Al₂InScO₆ (space group R3, no. 146), -4.5% uniaxial strain along [0001], other dimensions held; GGA-PBE; hole mass (harmonic mean over directions) 0.907 m_e; energy relative to the unstrained cell 16.97 meV/atom; uniaxial stress, positive in tension -11.37 GPa
33R-SiC (space group R3m), -3% uniaxial strain along [1-100], other dimensions held; LDA; hole mass (harmonic mean over directions) 0.678 m_e; energy relative to the unstrained cell 15.22 meV/atom; uniaxial stress, positive in tension -16.11 GPa; vs experimental value: unstrained SiC (α, P63mc): hole mass = 1 m_e (weighted average)